| crystal | case | theory | remark | result |
|---|---|---|---|---|
| interface between ScB12 and AlGaN2(10-10) | - | r2SCAN with HSE06 band edges | this method failed its lab check | electron barrier 1.68 eV; hole barrier 2.51 eV |
| Pt3Sn(111) on La2O3(0001) (A-type sesquioxide structure) | - | r2SCAN+rVV10 | this method failed a lab check: a work of adhesion's change between two substrates | work of separation 1.13 J/m²; work of adhesion (at most twice the metal's surface energy) 1.13 J/m²; contact angle 110 degrees |
| I4/mcm CuAl2(211) on Ibam Ba2ZnSb2(011) | - | r2SCAN+rVV10 | this method failed a lab check: work of separation | work of separation 1.19 J/m² |
| interface between amorphous InTaO4 and GaN | - | dielectric-dependent PBE0 | a learned potential made the glass | calculated insulator gap 4.713 eV |
| LuSi on Si(110), with segregated As | - | r2SCAN with HSE06 band edges | this method failed its lab check | electron barrier 0.29 eV; hole barrier 0.83 eV |
| stannite-type Cu2CdSnTe4(001) contacted by orthorhombic NiSi(111) | - | r2SCAN+rVV10 with HSE06 band edges | this method failed a lab check: a barrier's change between two metals on one substrate | electron barrier 0.25 eV; hole barrier 0.27 eV |
| NiSi0.5Ge0.5(10-1)/Si0.5Ge0.5(111) interface with C substituted for Ge or Si | 1.88×10¹⁴ cm⁻² | r2SCAN meta-GGA | another sort of site lies lower; a nearly equal site gives another shift; an idealized interface; this method failed its lab check | energy relative to the main interface site (in place of Si, in the interior of Si0.5Ge0.5) 0.51 eV; energy relative to the main interface site (in place of Ge, in the interior of Si0.5Ge0.5) 0.50 eV; energy relative to the main interface site (in place of Si, in the sixth atomic layer of Si0.5Ge0.5) 0.45 eV; energy relative to the main interface site (in place of Si, in the third atomic layer of Si0.5Ge0.5) 0.26 eV; energy relative to the main interface site (in place of Ge, in the first atomic layer of Si0.5Ge0.5) 0.03 eV; energy relative to the main interface site (as an interstitial, in the interface) -0.38 eV |
| I4/mmm Pt2Si(100) on Fm-3m LaP(100) | - | r2SCAN+rVV10 | - | shortest distance across 2.40 Å; interface dipole 1.78 eV |
| tetragonal AlGaAs2(100) [zincblende (110)]/B1 HoN(100) interface | - | r2SCAN+rVV10 | - | work of separation 0.91 J/m²; shortest distance across 1.93 Å; interface dipole 2.07 eV |
| Ti5Si3 on Si(110) | - | r2SCAN with HSE06 band edges | this method failed its lab check | electron barrier 0.32 eV; hole barrier 0.80 eV |
| tetragonal AgGaSe2(110)/tetragonal CdSiAs2(110) interface, lattice match 3 | - | r2SCAN+rVV10 | - | work of separation 0.63 J/m²; shortest distance across 2.36 Å; interface dipole 0.16 eV |
| hexagonal ScB2(10-11)/orthorhombic SrSnO3(001) interface | - | r2SCAN+rVV10 | this method failed a lab check: work of separation | work of separation 3.20 J/m² |